Computed values

Zr3Ti13 (space group Amm2) was studied in r2SCAN, where its product of resistivity and electron mean free path along the least favourable axis equals 17.4 ×10⁻¹⁶ Ω m².
Ce3LiK4Se8 (space group R-3m, rhombohedral) was studied in r2SCAN+rVV10, where its EF-referenced center of mass of the occupied Se 4p partial DOS equals -1.97 eV.
Within HSE06, KCrAs2O7 (space group P-1) is found to have a calculated energy gap of 4.88 eV.
eta-carbide Co6Mo6C was studied in r2SCAN, where its shortest Mo–C bond length equals 2.13 Å and its NN Co–Co separation equals 2.34 Å.
Zn2RbCsAs2 (space group P-3m1, trigonal) was studied in r2SCAN+rVV10, where its average volume per atom equals 28.9 Å3/atom.
Within r2SCAN, In4Pd2Tm5 (space group Pbam, orthorhombic) is found to have an average volume per atom of 23.2 Å3/atom.
Ac2H2TeSe (space group P-3m1, trigonal) was studied in r2SCAN, where its E_form equals -1.62 eV per atom.
Ga8CoZr2 (space group P4/mmm, tetragonal) was studied in r2SCAN, where its Zr 4d projected DOS at the Fermi level (states/eV per Zr atom) equals 0.49, its Co 3d projected DOS at the Fermi level (states/eV per Co atom) equals 0.64, its Ga 4s projected DOS at the Fermi level (states/eV per Ga atom) equals 0.084 and its Ga 4p projected DOS at the Fermi level (states/eV per Ga atom) equals 0.19.
SnCdGeO5 (space group C2/c, monoclinic) was studied in r2SCAN shifted to the HSE06 gap, where its long-wavelength refractive index equals 1.88, its high-frequency dielectric constant ε∞ equals 3.52, its real part of the complex refractive index at 589 nm equals 1.91, its birefringence Δn at long wavelengths equals 0.045, its optical birefringence at 589 nm equals 0.046 and its Abbe value equals 34.
NiBaN (space group P4/mmm, tetragonal) was studied in r2SCAN, where its absorption cross section per unit volume of a small sphere in water from 400 to 700 nm equals 27 μm²/μm³ and its absorption cross section per unit volume of a small sphere in water from 700 to 1350 nm equals 6.9 μm²/μm³.
Rb10Au4Se (space group R-3m) was studied in r2SCAN, where its Js equals 0.042 T and its spin polarization at the Fermi level equals -47 %.
PtSrBa (space group P3m1, trigonal) was studied in r2SCAN+rVV10, where its imaginary part of the interband dielectric function at 0.5 eV equals 32, its imaginary part of the interband dielectric function at 0.75 eV equals 28, its imaginary part of the interband dielectric function at 1 eV equals 21, its imaginary part of the interband dielectric function at 1.25 eV equals 16, its imaginary part of the interband dielectric function at 1.5 eV equals 12 and its imaginary part of the interband dielectric function at 2 eV equals 6.4.
Within r2SCAN, Am2O3 (space group P-3m1) is found to have a maximum integrated spin magnetization within an atomic sphere of 5.37 Bohr magnetons.
AuLa2Ge3 (space group Imm2, orthorhombic) was studied in r2SCAN, where its average volume per atom equals 23.9 Å3/atom.
Within r2SCAN+rVV10, C14H14N2O5 (space group P-1, triclinic) is found to have an average volume per atom of 8.9 Å3/atom.
Within r2SCAN, CoSmGe (space group Pnma, orthorhombic) is found to have a 11 component of the elastic stiffness tensor in Voigt notation of 152 GPa, a 12 component of the elastic stiffness tensor in Voigt notation of 37.7 GPa, a 13 component of the elastic stiffness tensor in Voigt notation of 49.4 GPa, a 22 component of the elastic stiffness tensor in Voigt notation of 169 GPa, a 23 component of the elastic stiffness tensor in Voigt notation of 44.4 GPa and a 33 component of the elastic stiffness tensor in Voigt notation of 67.5 GPa.